Simulation summary

| Compound | Case | Method | Remark | IR band intensity per simulation cell (electric field along the surface normal) [km/mol] |
|---|---|---|---|---|
| clean Si(001)-2×1 | band of the antisymmetric stretch of H bonded to Ge and Si (one mode per cell) at the reacting site after the step Ge2H6(g) → Ge2H5* + H* (at the two atoms of one dimer (bare Si and bare Ge)), 2.4 nm² cell | rev-vdW-DF2 | not checked against measurements; the product may have lower forms | 120 |
| a-SiO₂ (4.1 OH/nm²) | band of the antisymmetric deformation of CH3 bonded to O (2 modes per cell) at the reacting site after the step O-H* + SiMe3(OMe) → O-SiMe2(OMe)* + CH4, A_cell = 1.5 nm² | PBEsol | not checked against measurements; one small patch, and a learned potential made the glass; the product may have lower forms | 4.0 |
| clean Ru(0001) surface | band of the antisymmetric deformation of CH3 bonded to Ru and Si (the lower in wavenumber of 2 such; 2 modes per cell) at the reacting site before the step Cl* + SiMe3* → SiMe3Cl (earlier: SiMe3Cl dissociates at its bond to Cl), A_cell = 1.0 nm² | rev-vdW-DF2 | not checked against measurements | 2.4 |
| hydroxylated monoclinic HfO2(-111), with 2.3 terminal OH and 2.3 bridging OH per nm² | band of the symmetric C-H stretch of CH3 bonded to S (one mode per cell) at the reacting site after the step OH* + MeSO3H → O3SMe* + H2O, 1.3 nm² cell | rev-vdW-DF2 | not checked against measurements; the product may have lower forms | 0.1 |
| a-InGaZnO₄ (6.9 OH/nm²) | band of the Zr-O stretch of OH bonded to In and Zr (one mode per cell) at the reacting site before the step O-ZrCl3* + H2O → O-ZrCl2(OH)* + HCl (earlier: ZrCl4 binds at O-H and loses Cl as HCl), A_cell = 1.2 nm² | rev-vdW-DF2 | not checked against measurements; one small patch, and a learned potential made the glass; other bonds also changed, which the equation doesn't show; less sure, as it couples to atoms that were held | 4.5 |
| clean Ir(111) surface | band of the up-and-down vibration of H bonded to three Ir (one mode per cell) at the reacting site before the step F* + H* → HF (earlier: HF dissociates at a bond to H), A_cell = 1.0 nm² | PBEsol | not checked against measurements | 0.3 |
| β-Si3N4(0001) with 6.0 NH2 and 6.0 NH per nm² | band of the antisymmetric Si-N stretch of N bonded to Hf and two Si (one mode per cell) at the reacting site after the step N-H* + HfCl4 → N-HfCl3* + HCl, 1.5 nm² cell | rev-vdW-DF2 | not checked against measurements; the product may have lower forms | 53 |
| hydroxylated α-Al2O3(0001), with 15.3 bridging OH per nm² | band of the O-H stretch of weakly hydrogen-bonded OH bonded to two Al (the higher in wavenumber of 2 such; one mode per cell) at the reacting site after the step O-SiMe3* + Al2Me6 → O-Al2Me5* + SiMe4 (earlier: SiMe3(NMe2) binds at O-H and loses NMe2 as HNMe2), 1.4 nm² cell | rev-vdW-DF2 | not checked against measurements; the product may have lower forms | 28 |